Calculated properties

Within ωB97M-V/SMD//B3LYP-D4, the second transition state of F⁻ attack on the SnO$_2$ model cluster Sn(OH)$_3$-OSn(OH)$_3$ in aqueous solution (Sn–O cleavage pathway) (4 further explicit waters, etchant at 1 mol/L, a path on which the metal first binds the new group; at this point: Sn-O breaks) is found to have a Sn(central)–O(leaving) Wiberg index of 0.04, an IAO atomic charge at the Sn centre of 2.00 e and a charge of the departing O atom in the intrinsic atomic orbital basis of -0.91 e. Within r²SCAN+rVV10, the reaction GaBr2* + F* + SiBr4(g) → GaBr3* + SiFBr3(g) at a top Ga atom (originally bonded to 6 F) on sixfold-coordinated site on GaF$_3$(01-12) (2.01 nm² supercell) (remark: not checked against measurements; a state may be metastable) is found to have a ΔE$_{uptake}$ of the ligand of 0.18 eV. Within LAK on r²SCAN geometries, an O atom (bonded to 3 In and 1 Zn at 2.10 to 2.12 Å) in amorphous In-Zn oxide (In:Zn = 5:1) (defect-free, quenched sample 5) (remark: such values missed their lab check; a learned potential made the glass) is found to have a C_Q(¹⁷O) of -1.79 MHz. An ordered monolayer of the carboxylic acid C7H6O2 (R-COOH → RCOO* + ½ H2, R = phenyl) on bare Rh(111) surface (2-molecule cell, 4.02 molecules/nm²) was studied in rev-vdW-DF2 (remark: this kind of calculation missed its lab check; such tilts were far too large), where its average angle between the molecular tails and the surface normal equals 11 degrees.